Calculated properties

r2SCAN gives tetragonal AgRh2Sc3 [P4/mmm] a reflectance dip wavelength of 440 nm and a reflectance at the dip of 30 %.
r2SCAN predicts that tetragonal SnGaAg2La [P4/nmm] has an electronic density of states at the Fermi level N(E_F) of 0.37 per eV per atom.
r2SCAN gives hexagonal IrZr3Sc3Te2 [P-62m] a color coordinate L* of 76, a CIE 1976 a* coordinate of -2, a CIELAB b* (+ yellow, − blue) of 10 and a colour coordinate C* (CIELAB) of 10.
r2SCAN predicts that tetragonal AgSc4 [I4/mmm] has a Re ε_r at 633 nm wavelength of -0.78 and an imaginary permittivity ε″ at 633 nm of 13.